## HgZrSe<sub>2</sub> (space group R-3m)
r2SCAN + SOC results
valence-band spin splitting Δ<sub>v</sub>: 0.00 meV
valence-band spin-splitting strength α<sub>v</sub>: 0.00 eV Å
energy separation of the spin-split conduction bands: 0.00 meV
CB spin-splitting coefficient α: 0.00 eV Å